DFT results

Q: What does r2SCAN give for Cs3Pb2F7 (#139)?
A: The average volume of cesium atoms by Bader partitioning is 37.8 Å^3, the average volume of lead atoms by Bader partitioning is 20.7 Å^3 and the average volume of fluorine atoms by Bader partitioning is 18.1 Å^3.

Task: estimate the r2SCAN+rVV10 result for RaPrCuS3 (#63).
Answer: average volume of radium atoms by Bader partitioning 29.9 Å^3, average volume of praseodymium atoms by Bader partitioning 19.1 Å^3, average volume of copper atoms by Bader partitioning 14.1 Å^3 and average volume of sulfur atoms by Bader partitioning 29.4 Å^3

Q: What does r2SCAN give for ordered Sr0.5Ca0.5AgF3 (#14)?
A: The average volume of silver atoms by Bader partitioning is 20.2 Å^3, the average volume of strontium atoms by Bader partitioning is 16.7 Å^3, the average volume of calcium atoms by Bader partitioning is 11.5 Å^3 and the average volume of fluorine atoms by Bader partitioning is 15.2 Å^3.

Task: estimate the r2SCAN+U+rVV10 result for CoMnBr4 (C2/m).
Answer: average volume of cobalt atoms by Bader partitioning 11.6 Å^3, average volume of manganese atoms by Bader partitioning 12.0 Å^3 and average volume of bromine atoms by Bader partitioning 32.8 Å^3

Q: What does r2SCAN+rVV10 give for C4H6F4Li2N2O11S4 (P-1)?
A: The average volume of lithium atoms by Bader partitioning is 3.1 Å^3, the average volume of carbon atoms by Bader partitioning is 7.5 Å^3, the average volume of nitrogen atoms by Bader partitioning is 15.8 Å^3, the average volume of hydrogen atoms by Bader partitioning is 6.2 Å^3, the average volume of sulfur atoms by Bader partitioning is 4.0 Å^3 and the average volume of oxygen atoms by Bader partitioning is 17.2 Å^3.

Q: What does r2SCAN+rVV10 give for MgSiF6·6H2O (#14)?
A: The average volume of magnesium atoms by Bader partitioning is 4.5 Å^3, the average volume of hydrogen atoms by Bader partitioning is 1.8 Å^3, the average volume of silicon atoms by Bader partitioning is 2.3 Å^3, the average volume of oxygen atoms by Bader partitioning is 18.9 Å^3 and the average volume of fluorine atoms by Bader partitioning is 14.7 Å^3.

Q: What does r2SCAN give for CaSc2MgAu4 (#166)?
A: The average volume of calcium atoms by Bader partitioning is 12.7 Å^3, the average volume of scandium atoms by Bader partitioning is 11.4 Å^3, the average volume of magnesium atoms by Bader partitioning is 5.8 Å^3 and the average volume of gold atoms by Bader partitioning is 29.4 Å^3.

Task: estimate the r2SCAN result for CuPdTe2 (#12).
Answer: average volume of copper atoms by Bader partitioning 13.3 Å^3, average volume of palladium atoms by Bader partitioning 18.8 Å^3 and average volume of tellurium atoms by Bader partitioning 29.3 Å^3

Task: estimate the r2SCAN result for Nb5Rh4Cu (P4/mmm).
Answer: average volume of niobium atoms by Bader partitioning 13.9 Å^3, average volume of rhodium atoms by Bader partitioning 17.5 Å^3 and average volume of copper atoms by Bader partitioning 15.1 Å^3

Q: What does r2SCAN give for TaNiRhCu (I-4m2)?
A: The average volume of tantalum atoms by Bader partitioning is 12.8 Å^3, the average volume of nickel atoms by Bader partitioning is 12.2 Å^3, the average volume of rhodium atoms by Bader partitioning is 16.4 Å^3 and the average volume of copper atoms by Bader partitioning is 11.6 Å^3.

Task: estimate the r2SCAN result for NbRhPtCu (#119).
Answer: average volume of niobium atoms by Bader partitioning 12.1 Å^3, average volume of rhodium atoms by Bader partitioning 15.9 Å^3, average volume of platinum atoms by Bader partitioning 18.4 Å^3 and average volume of copper atoms by Bader partitioning 11.4 Å^3

Task: estimate the r2SCAN+U result for RbNaNpF6 (#163).
Answer: average volume of rubidium atoms by Bader partitioning 27.9 Å^3, average volume of sodium atoms by Bader partitioning 8.3 Å^3, average volume of neptunium atoms by Bader partitioning 17.1 Å^3 and average volume of fluorine atoms by Bader partitioning 18.9 Å^3

Task: estimate the r2SCAN+rVV10 result for C20H20CuN10O8 (P-1).
Answer: average volume of copper atoms by Bader partitioning 9.9 Å^3, average volume of carbon atoms by Bader partitioning 10.0 Å^3, average volume of oxygen atoms by Bader partitioning 15.2 Å^3, average volume of nitrogen atoms by Bader partitioning 13.1 Å^3 and average volume of hydrogen atoms by Bader partitioning 4.7 Å^3

Q: What does r2SCAN give for Mg2In8Al (#123)?
A: The average volume of magnesium atoms by Bader partitioning is 8.5 Å^3, the average volume of indium atoms by Bader partitioning is 29.3 Å^3 and the average volume of aluminum atoms by Bader partitioning is 18.0 Å^3.

Task: estimate the r2SCAN result for Mg2CuAg (#225).
Answer: average volume of magnesium atoms by Bader partitioning 6.1 Å^3, average volume of copper atoms by Bader partitioning 24.7 Å^3 and average volume of silver atoms by Bader partitioning 29.8 Å^3

Task: estimate the r2SCAN+rVV10 result for Rb4PaNp3S8 (#166).
Answer: average volume of rubidium atoms by Bader partitioning 27.4 Å^3, average volume of protactinium atoms by Bader partitioning 20.9 Å^3, average volume of neptunium atoms by Bader partitioning 21.6 Å^3 and average volume of sulfur atoms by Bader partitioning 31.8 Å^3